crystal	space group	case	method	WF [eV]
Pt₅Zn₂Al	Pbam	(100) surface, 8.1-Å-thick slab	r2SCAN+SOC	4.88
Pd₂Ni₂Zn₃	R-3m	(001) surface, 12.0-Å-thick slab	HSE	4.63
Nb₁₁W	Immm	(001) surface, 9.8-Å-thick slab	r²SCAN	3.58
TiTaAl	P6₃/mmc	(10-10) surface, 15.8-Å-thick slab	r2SCAN+rVV10	4.01
BaCrS₂	P4/nmm	(100) surface, 11.4-Å-thick slab	r²SCAN	3.38
HfPdCu	I4mm	(100) surface, 8.4-Å-thick slab	HSEsol	4.13
NiAs-type AlP	P63/mmc	(10-10) surface, 18.6 Å film	r²SCAN	5.95
Ta2WCo9	P-3m1	(0001) surface, 18.6 Å film	vdW-DF3-opt1	5.19
ZrRuAl	P-62m	(10-10) surface, 21.0-Å-thick slab	GGA-PBEsol	4.01
Ta₅Pd	Cmmm	(010) surface, 13.5-Å-thick slab	GGA-PBEsol	4.77
TiTa2NbMo4	R-3m	(11-20) surface, 6.8 Å film	GGA-PBEsol	4.75
NbV₅	P-3m1	(10-10) surface, 7.4-Å-thick slab	r²SCAN	3.93
Mn₄CoAl₅	P4/mmm	(110) surface, 7.8-Å-thick slab	r2SCAN+rVV10	4.69
Hf₂Au₃	-	(110) film, around 7 Å in thickness	LDA	4.63
TiIr₂In	P4/mmm	(110) surface, 10.5-Å-thick slab	GGA-PBEsol	4.59
TiMo	Pmmn	(010) surface, 4.4-Å-thick slab	r²SCAN	4.47